DFT results

V substituting for Ti in TiCu2Al [Fm-3m] (25% V) was studied in DFT-PBEsol (remark: doubtful), where its total magnetic moment per cell equals 1.99 μB.
The (101) facet of tetragonal yttrium orthoniobate (t_film = 9.3 Å) was studied in DFT-PBEsol, where its electron affinity χ equals 2.02 eV.
Within DFT-r2SCAN, neutral Vac_Zr (site 1 of 2) in HfZr2TaSe8 [P2/m, No. 10] (24-atom simulation cell) is found to have a density of states within about 0.4 eV of the Fermi energy of 0.533 states/eV per atom.
Within OFR2, ordered In0.875Al0.125 [Fm-3m, No. 225] (remark: doubtful) is found to have a density of states within about 0.4 eV of the Fermi energy of 0.578 states/eV per atom.